First-principles data

formula & case & theory & remark & apparent activation energy relative to the gas-phase reactant [eV] \\
\hline
SiH3N(CH3)2* → SiH2N(CH3)2* + H* on Ni/Si-terminated NiSi(111) with 0.6 iPr-dad per nm² & 1.54 nm² cell, iPr-dad: 1,4-diisopropyl-1,4-diazabutadiene & optB88-vdW//rev-vdW-DF2 & the same calculation in rev-vdW-DF2 missed its lab check on clean surfaces' barriers & -1.12 \\
Si2H6(ads) → SiH3SiH2(ads) + H(ads) on Si-terminated IrSi(011), axes b < a < c, at an F precoverage of 5.1 nm⁻² & 1.57 nm² cell & r²SCAN+rVV10//rev-vdW-DF2 & the same calculation in rev-vdW-DF2 missed its lab check on clean surfaces' barriers; any barrier to entering the layer is left out & -0.79 \\
chd(ads) → cyclo[CH2CHCHCHCHCH](ads) + H(ads) on CO-precovered Ru(0001) (7.9 CO per nm²) & 1.02 nm² cell, chd: 1,3-cyclohexadiene & optB88-vdW//rev-vdW-DF2 & the same calculation in rev-vdW-DF2 missed its lab check on clean surfaces' barriers; any barrier to entering the layer is left out & -1.32 \\
the reaction Ru(Me-amd)2(CO)2* → Ru(Me-amd)(CO)2* + Me-amd* on Al-terminated RuAl(100) precovered with 2.5 CH3 per nm² & 1.61 nm² cell, Me-amd: N,N'-dimethylacetamidinate & r²SCAN+rVV10//rev-vdW-DF2 & the same calculation in rev-vdW-DF2 missed its lab check on clean surfaces' barriers; the barrier may be far too high, as the path may not begin at the reactant's lowest pose; any barrier to entering the layer is left out; DFT didn't follow the whole path & -2.01 \\